First-principles data

Q: What does DD-RSH-CAM give for a H_i center in Al7ScN8 [Cm] (alloy with an ordered atomic arrangement) (remark: a lower state may be missing; this method missed its lab check)?
A: The transition level above valence band (+1/-1) is 3.89 eV and the transition level below conduction band (+1/-1) is 2.12 eV.

Q: What does DFT-HSE06 give for a Cr_Zr center in HZO [P21] (alloy with an ordered atomic arrangement) (remark: a charge may not be stable; less sure for a partly filled d or f shell; the host's gap may be too narrow; this method missed its lab check)?
A: The transition level above valence band (-1/-2) is 4.22 eV and the transition level below conduction band (-1/-2) is 1.53 eV.

Task: estimate the G0W0@r²SCAN + r²SCAN relaxation energies result for a Co_Be center in wurtzite beryllium oxide [P63mc] (remark: less sure for a partly filled d or f shell; an unsure finite-size correction; the host's gap may be too narrow; not converged with the cell's size; not checked against measurements).
Answer: transition level above valence band (-2/-3) 9.91 eV

Q: What does HSEsol give for a Si_Zn-Va_Zn pair in zinc oxide (minimum-energy configuration at every charge state) (remark: not checked against measurements)?
A: The transition level above valence band (+1/0) is 0.45 eV, the pressure coefficient of the transition level's height above the valence band (+1/0) is -15 meV/GPa and the pressure coefficient of the transition level's depth below the conduction band (+1/0) is 30 meV/GPa.

Task: estimate the G0W0@r²SCAN + r²SCAN relaxation energies result for a Ti_i center in monoclinic hafnium oxide [P21/c] (remark: a lower state may be missing; less sure for a partly filled d or f shell; an unsure finite-size correction; the host's gap may be too narrow; not converged with the cell's size; not checked against measurements).
Answer: transition level above valence band (+4/+3) 2.42 eV and transition level above valence band (+3/+2) 3.35 eV

Task: estimate the DFT-HSE06 result for an O_i-O_i pair in monoclinic gallium oxide (minimum-energy configuration at every charge state) (remark: not checked against measurements).
Answer: transition level above valence band (+2/0) 1.35 eV, pressure coefficient of the transition level's height above the valence band (+2/0) 7 meV/GPa and pressure coefficient of the transition level's depth below the conduction band (+2/0) 39 meV/GPa

Task: estimate the DD-RSH-CAM + a hydrogenic model with r²SCAN's band mass result for Si on As's site in cubic BAs [F-43m] (remark: this method missed its lab check).
Answer: transition level above valence band (0/-1) 0.07 eV and transition level below conduction band (0/-1) 1.72 eV

Task: estimate the DD-RSH-CAM result for a W_i center in indium phosphide (remark: a lower state may be missing; spin-orbit coupling matters here, and is left out; less sure for a partly filled d or f shell; this method missed its lab check).
Answer: transition level above valence band (+3/+2) 0.42 eV, transition level below conduction band (+3/+2) 1.03 eV, transition level above valence band (+2/+1) 1.01 eV and transition level below conduction band (+2/+1) 0.44 eV

Task: estimate the DFT-HSE06 result for O_i defect in amorphous In-Ga-Zn oxide, cation ratio In:Ga:Zn = 1:3:6 (at a site where it rests at charge 0 as a peroxide ion, with O bonded to Ga at 2.25 Å, In at 2.27 Å, and O bonded to Ga at 1.92 Å, Zn at 2.03 Å, Zn at 2.27 Å) (remark: a learned potential made the glass; not checked against measurements, and a related check on crystals missed; one site in one model).
Answer: transition level above valence band (0/-2) 1.71 eV

Q: What does DFT-r2SCAN give for B on C's site next to B on C's site in C [Fd-3m] (in its lowest form at each charge)?
A: The transition level above valence band (0/-1) is 0.87 eV, the pressure coefficient of the transition level's height above the valence band (0/-1) is -2 meV/GPa and the pressure coefficient of the transition level's depth below the conduction band (0/-1) is 8 meV/GPa.

Q: What does DFT-HSE06 give for N_O in low-density a-InGaZnO4 (4.75 g/cm³) (In–O bond distances of 2.11, 2.14 and 2.26 Å at this oxygen site before the defect is introduced) (remark: a learned potential made the glass; not checked against measurements, and a related check on crystals missed; one site in one model)?
A: The transition level above valence band (+1/-1) is 1.90 eV.

Task: estimate the rev-vdW-DF2 result for a vacancy on an outer site of N in free-standing monolayer MoSi2N4 (remark: such values missed their lab check).
Answer: transition level above valence band (+1/0) 0.25 eV, transition level below conduction band (+1/0) 1.51 eV, transition level relative to the vacuum level (+1/0) -5.33 eV, transition level above valence band (0/-1) 1.07 eV, transition level below conduction band (0/-1) 0.69 eV and transition level relative to the vacuum level (0/-1) -4.51 eV

Q: What does DFT-HSE06 give for a Pt_i center in gallium nitride (remark: a lower state may be missing; spin-orbit coupling matters here, and is left out; less sure for a partly filled d or f shell; the host's gap may be too narrow; this method missed its lab check)?
A: The transition level above valence band (+2/+1) is 0.69 eV, the transition level below conduction band (+2/+1) is 2.52 eV, the transition level above valence band (+1/0) is 1.43 eV and the transition level below conduction band (+1/0) is 1.78 eV.

Task: estimate the DFT-HSE06 result for Ti on Te's site in free-standing monolayer 2H-MoTe2 (remark: such values missed their lab check).
Answer: transition level above valence band (+1/0) 0.11 eV, transition level below conduction band (+1/0) 1.46 eV and transition level relative to the vacuum level (+1/0) -5.10 eV

Q: What does r²SCAN with HSE06 band edges give for a W_i center in indium nitride (remark: an unsure finite-size correction; a lower state may be missing; spin-orbit coupling matters here, and is left out; less sure for a partly filled d or f shell; the guest may have taken a host atom's site; this method missed its lab check)?
A: The transition level above valence band (+6/+4) is 0.50 eV and the transition level below conduction band (+6/+4) is 0.18 eV.

Q: What does r²SCAN+rVV10 with HSE06 band edges give for a N_S center in tungstenite (tungsten disulfide) [P63/mmc] (remark: may be too deep; only probably shallow; this method missed its lab check)?
A: The transition level above valence band (0/-1) is 0.16 eV and the transition level below conduction band (0/-1) is 1.42 eV.

Q: What does r²SCAN+rVV10 on r²SCAN geometries give for an additional indium atom in an amorphous SiOCN matrix containing 11% hydrogen (energetically preferred site of each cell, arithmetic mean over cells) (remark: not checked against measurements; the glass is a bond-switching model)?
A: The transition level above valence band (+1/0) is 3.05 eV.

Q: What does DD-r²SCAN give for a Zn_Si center in low quartz (silica) (spin magnetic moments of 0 and 1 μB in charge states 0 and -1, respectively)?
A: The transition level above valence band (0/-1) is 3.68 eV and the transition level below conduction band (0/-1) is 6.90 eV.

Task: estimate the rev-vdW-DF2 result for S substitutional at the Hf site of freestanding single-layer 1T-HfS2 (remark: such values missed their lab check).
Answer: transition level above valence band (+2/0) -0.67 eV, transition level below conduction band (+2/0) 1.90 eV, transition level relative to the vacuum level (+2/0) -7.19 eV, transition level above valence band (0/-2) 1.33 eV, transition level below conduction band (0/-2) -0.10 eV and transition level relative to the vacuum level (0/-2) -5.19 eV

Q: What does DD-PBE0 on r²SCAN geometries give for a single Sr atom inserted into an amorphous SiCN:H network with 39 at.% H (energetically preferred site of each cell, arithmetic mean over cells) (remark: not checked against measurements; the glass is a bond-switching model; a charge between them is left out, as it didn't stay on the guest)?
A: The transition level above valence band (+2/0) is 2.73 eV.

Q: What does HSE06 + a hydrogenic model with r²SCAN's band mass give for an Ag_i center in germanium (remark: an unsure finite-size correction; a lower state may be missing; spin-orbit coupling matters here, and is left out; too shallow, from the light mass at Γ; less sure for a partly filled d or f shell; this method missed its lab check)?
A: The transition level above valence band (+1/0) is 0.76 eV and the transition level below conduction band (+1/0) is 0.00 eV.

Task: estimate the DFT-HSE06 result for a Si_Se center in 2H-molybdenum diselenide.
Answer: transition level above valence band (0/-1) 0.65 eV and transition level below conduction band (0/-1) 0.77 eV

Task: estimate the G0W0@r²SCAN + r²SCAN relaxation energies result for a B_i center in Al7GaN8 [Cm] (alloy with an ordered atomic arrangement) (remark: a lower state may be missing; the host's gap may be too narrow; not converged with the cell's size; not checked against measurements).
Answer: transition level above valence band (+2/+1) 3.13 eV, transition level above valence band (+1/0) 3.94 eV and transition level above valence band (0/-1) 4.30 eV

Task: estimate the r²SCAN with HSE06 band edges result for a F_i center in tetragonal lead titanate [P4mm] (remark: a lower state may be missing; a charge may not be stable; the host's gap is unsure; the carriers probably lie mostly on the host's atoms; the guest may have taken a host atom's site).
Answer: transition level above valence band (+3/+1) 0.04 eV and transition level below conduction band (+3/+1) 3.02 eV